Calculated properties

We ran HISS on the Au1 Nb3 (110) surface (P4/mmm, No. 123) (slab thickness = 7.1 Å) (remark: doubtful: it includes the strain energy of another functional's geometry) and found that its specific surface energy is 2.2 J/m^2.
When Pd4 Rh1 (R-3m, No. 166) is calculated with HSE06, the DOS near E<sub>F</sub> (about ±0.2 eV) is 1.118 states/eV per atom.
When the Al1 Ga2 Ru3 (010) surface (Cmmm, No. 65) (slab thickness = 19.0 Å) is calculated with r2SCAN, the average distance from each atom to its closest neighbor is 2.574 Å, the height difference between the highest and lowest nuclei in the film is 16.96 Å and the closest atom–atom distance is 2.555 Å.
When Cs2ThH2S4 (P-1) is calculated with HSE06, the cell parameter a is 4.145 Å, the length of lattice vector b is 7.698 Å, the c-axis length is 9.238 Å, the mass density is 3.975 g/cm3, the average distance from each atom to its closest neighbor is 2.239 Å and the closest atom–atom distance is 1.347 Å.
We ran r2SCAN on zirconium-site tin (site 1 of 2) in C2 Se1 Te1 Zr4 (P-6m2, No. 187) (substituted fraction x = 1/16) and found that its DOS near E<sub>F</sub> (about ±0.4 eV) is 0.286 states/eV per atom.
We ran r2SCAN+D3(BJ) on As substituting for Se (site 7 of 10) in ZrSnPt3Se10 (P3m1) (1 in 30) and found that its cell parameter a is 3.766 Å, its c-axis length is 27.61 Å, its average nearest-neighbor distance at the 3-coordinate dopant site is 2.492 Å and its change in cell volume per atom is -1.042 %.
When the Cu2 La1 P2 (101) surface (I4/mmm, No. 139) (slab thickness = 11.0 Å) is calculated with HSE06 (remark: doubtful: it includes the strain energy of another functional's geometry), the specific surface energy is 1.0 J/m^2.
We ran r2SCAN on the Ni4 Pt3 (11-20) surface (R-3m, No. 166) (slab thickness = 4.0 Å) and found that its computed bandgap energy is 0.0 eV.